Computed values

## francium copper bromide (Fr4CuBr3) in No. 65
GGA-PBEsol results
shear modulus (Hill average): 4.92 GPa
Young's modulus (Hill average): 12.82 GPa
Poisson's ratio (Hill average): 0.302
longitudinal speed of sound in a polycrystal: 1.850 km/s
transverse speed of sound in a polycrystal: 0.985 km/s
elastic Debye temperature: 89.59 K

## half-Heusler HfRhAs
PET-MAD-S 1.6 (machine-learned potential) results
shear modulus (Hill average): 55.16 GPa
Young's modulus (Hill average): 147.3 GPa
elastic constant C11: 200.7 GPa
elastic constant C12: 123.3 GPa
elastic constant C44: 69.98 GPa
Poisson's ratio (Hill average): 0.335

## intermetallic Pd4CuAgSn8 in No. 12
PET-OMAD-S (machine-learned potential) results
shear modulus (Hill average): 24.17 GPa
Young's modulus (Hill average): 66.41 GPa
highest zone-centre vibration of the computed cell: 209.3 cm⁻¹
energy of mixing from Pd2AgSn4 and Pd2CuSn4 in the R-3m structure: 5.999 meV/atom
Poisson's ratio (Hill average): 0.374
longitudinal speed of sound in a polycrystal: 3.701 km/s

## intermetallic Co4PtAl5 in No. 123
PET-OMat-S (machine-learned potential) results
shear modulus (Hill average): 90.52 GPa
Young's modulus (Hill average): 232.1 GPa
elastic constant C11: 294.9 GPa
elastic constant C12: 91.40 GPa
elastic constant C13: 148.1 GPa
elastic constant C33: 230.2 GPa

## intermetallic Pt2Ni8Ga in No. 12
MACE-MPA-0 (machine-learned potential) results
shear modulus (Hill average): 77.34 GPa
Young's modulus (Hill average): 205.5 GPa
Poisson's ratio (Hill average): 0.329
longitudinal speed of sound in a polycrystal: 5.107 km/s
transverse speed of sound in a polycrystal: 2.579 km/s
elastic Debye temperature: 375.3 K

## YLuSc2InN5 in No. 5
MACE-MPA-0 (machine-learned potential) results
shear modulus (Hill average): 128.7 GPa
Young's modulus (Hill average): 312.1 GPa
highest zone-centre vibration of the computed cell: 600.2 cm⁻¹
energy of mixing from Y2Sc2InN5 and Lu2Sc2InN5 in the C2 structure: 2.337 meV/atom
Poisson's ratio (Hill average): 0.212
longitudinal speed of sound in a polycrystal: 7.089 km/s

## hafnium molybdenum platinum silicide (Hf2MoPtSi2) in No. 26
MACE-MPA-0 (machine-learned potential) results
shear modulus (Hill average): 80.73 GPa
Young's modulus (Hill average): 211.6 GPa
Poisson's ratio (Hill average): 0.311
longitudinal speed of sound in a polycrystal: 4.979 km/s
transverse speed of sound in a polycrystal: 2.610 km/s
elastic Debye temperature: 341.8 K

## calcium manganese oxide (Ca2MnO3) in No. 71
MACE-MPA-0 (machine-learned potential) results
shear modulus (Hill average): 68.01 GPa
Young's modulus (Hill average): 170.8 GPa
Poisson's ratio (Hill average): 0.256
longitudinal speed of sound in a polycrystal: 7.344 km/s
transverse speed of sound in a polycrystal: 4.208 km/s
elastic Debye temperature: 589.0 K